DFT results

formula	system	method	remark	C_Q (e²qQ/h) of ¹⁷O [MHz]
amorphous InGaZnO<sub>4</sub> generated with a cooling rate of 270 K/ps	O atom (bonded to 2 Ga and 2 Zn; 3.08 Å from the defect) at an O vacancy holding two H (charge +2; as one H on metal and a hydroxyl; the missing O was bonded to 3 Zn; nearest metals Zn at 1.8 Å, Zn at 2.2 Å, Zn at 2.5 Å, Zn at 3.2 Å and In at 3.7 Å)	HSE06 on r²SCAN geometries	such values missed their lab check; a learned potential made the glass	-3.08